DFT results

We ran MS1 on Ba2HgAsP (Cmc21) (remark: doubtful: it includes the strain energy of another functional's geometry) and found that its enthalpy of mixing ΔH_mix from the Cmc21 end members Ba2HgAs2 and Ba2HgP2 is -1.135 meV per atom.